Computed values

We ran DFT (r2SCAN) on an O atom (bonded to 1 In and 3 Zn; 3.04 Å from the defect) at an O vacancy (charge +2; the missing O was bonded to 1 Ga and 2 Zn; nearest metals Ga at 2.5 Å, Zn at 2.8 Å, Zn at 2.9 Å, In at 3.0 Å and Ga at 3.7 Å) in InGaZnO4 (amorphous, low density, 4.75 g/cm³) (remark: not checked against measurements; a learned potential made the glass; without the cell's charged background, about 0.2 eV higher per unit of positive charge; with the core hole its sign may differ) and found that its initial-state ΔBE(O 1s) vs. the O mean in the defect-free film is 0.63 eV and its O 1s BE shift (initial state only, same atom, defective minus pristine) is 0.59 eV.
We ran r²SCAN ΔSCF on r²SCAN+rVV10 geometries on a surface Al atom (bonded to 5 O, and to O of the adsorbate; 1.9 Å below the adsorbate-free surface's top heavy atom) beside intact adsorbed HCOOH on non-crystalline Al2O3 carrying 7.2 OH per nm² of surface (areal coverage of 0.90 per square nanometer) (remark: one small patch, and a learned potential made the glass; the surface is metastable, as it has a lower form; at best metastable, as a reacted form is lower) and found that its aluminum 2p3/2 core-electron binding energy shift (ΔCEBE) from the same level in the substrate is 0.91 eV, its Al 2p3/2 XPS shift due to initial-state effects, measured from the substrate's own peak is 0.75 eV and its core-hole screening contribution to the Al 2p3/2 BE shift relative to the substrate signal is 0.16 eV.
When indium-doped wurtzite AlN (16.7% of cation sites) ((0001) film, -2% epitaxial strain, one Al40In8N48 SQS supercell) is calculated with DFT-PBEsol (remark: the same calculation in HSE06 missed its lab check), the calculated E_g (counting any defect levels) is 2.89 eV.
We ran ωB97M-V/SMD//B3LYP-D4 on the aqueous cleavage of the Hf-O bond of Hf(OH)3-OAl(OH)2(H2O) (a cluster model of doped or mixed HfO2) by H3PO4 (3 additional explicit water molecules, 1 M etchant, pathway in which the metal first binds the incoming group) (remark: this method missed its lab check; no saddle was found, so a constrained structure stands in for it; includes the metal's uptake of water; the metal may hold too few waters; forms with a further bridge, which can be much lower, were left out) and found that its electronic energy change from the separated reactants to the first transition state (forming the Hf-O bond) is -114.9 kJ/mol.
We ran ωB97X-D3(BJ) on gaseous SeO⁺ (doublet, cation of: selenium monoxide) and found that its d(Se–O) is 1.565 Å.
We ran r²SCAN+rVV10 on a Pca21 HfO2(001) capacitor with NiO2-terminated LaNiO3(001) electrodes under short-circuit boundary conditions (8 cation planes thick, cubic perovskite LaNiO3 strained to fit the film, abrupt single-domain model, polarization counted from cubic fluorite) (remark: this method missed its lab check; the electrode is strained by up to 6.6%; an electrode reconstructed; a band edge is near the Fermi level in r2SCAN+rVV10, so carriers may spill into the film; includes any change in the interface's bonding) and found that its Δφ_Bn on switching P from pointing toward the electrode to pointing away from it is 0.37 eV, its thick-film-scaled ΔΦ_B for electrons (P away from electrode − P toward electrode) is 0.39 eV and its effective charge-screening length l_eff is 0.032 Å.
We ran r²SCAN-D4//ωB97X-D3(BJ) on the gas-phase dissociative electron attachment e⁻ + BH(NMe2) → BH + NMe2⁻ (remark: not checked against measurements) and found that its thermochemical onset at 0 K is 4.55 eV.
When the gas-phase reaction Mo2Cl8 → 2 MoCl4 is calculated with CCSD(T)//PBE0-D3(BJ) (remark: not checked against measurements; a ground state's spin is unsure), the dissociation enthalpy ΔH_diss at 298 K is 54.6 kJ/mol.
When the gas-phase dissociation SiFCl2Br → SiFClBr + Cl is calculated with B2GP-PLYP-D3(BJ)//ωB97X-D3(BJ) (remark: not checked against measurements), the bond cleavage energy at 0 K is 4.66 eV.
We ran transition-state theory on optB88-vdW//r²SCAN+rVV10 on the reaction O-H* + Hf(NMe2)4 → O-Hf(NMe2)3* + HNMe2 (Hf(NMe2)4 = tetrakis(dimethylamido)hafnium) at a full inhibitor layer of butylphosphonic acid (bound by BuPO3H2 + OH* → PC4H10O3* + H2O; 5.6 per nm²), less one molecule per cell, on Cu2O(100) with a bridging OH density of 5.6 nm⁻², as a model of the native oxide on Cu (1.43 nm² supercell, gas pressure 10 Pa) (remark: not checked against measurements; a surface atom is drawn up, over an unknown barrier; from a constrained structure, not a true saddle; the final products' energy is unknown; the reference layer relaxed to a lower form; with estimated vibrations) and found that its lg(r_net / s⁻¹) per site, competing pathways excluded, T = 150 °C is -83.3, its lg(r_net / s⁻¹) per site, competing pathways excluded, T = 250 °C is -68.4 and its lg(r_net / s⁻¹) per site, competing pathways excluded, T = 350 °C is -58.3.
When an O atom (bonded to 1 In and 2 Zn; to 2 In and 1 Zn without the defect; 3.01 Å from the defect) at an O vacancy (charge +2; the missing O was bonded to 1 Ga and 3 Zn; nearest metals Ga at 2.1 Å, Zn at 2.2 Å, Zn at 2.3 Å, Zn at 2.7 Å and Zn at 3.2 Å) in a-InGaZnO (In:Ga:Zn = 2:1:2) is calculated with HSE06 on r²SCAN geometries (remark: such values missed their lab check; a learned potential made the glass; includes a lasting rearrangement of the glass), the ¹⁷O quadrupolar coupling constant C_Q is 2.57 MHz.
When the point defect N_{As} in zincblende GaAs (No. 216) (electrically neutral) is calculated with HSE06 (partly with r²SCAN force constants) + T-matrix and Boltzmann transport (remark: the same calculation in r2SCAN missed its lab check), the κ_lat(300 K) at a defect concentration of 1×10¹⁷ cm⁻³ is 46.2 W m-1 K-1, the phonon heat conductivity for 1 × 10¹⁸ defects per cubic centimetre at room temperature is 45.9 W m-1 K-1, the lattice thermal conductivity (LTC) with 1 × 10^19 defects/cm^3 at room temperature is 44.0 W m-1 K-1, the lattice thermal conductivity (LTC) with 1 × 10^20 defects/cm^3 at room temperature is 33.9 W m-1 K-1 and the lattice thermal conductivity κ_L (300 K, 1e21 defects/cm³) is 17.7 W m-1 K-1.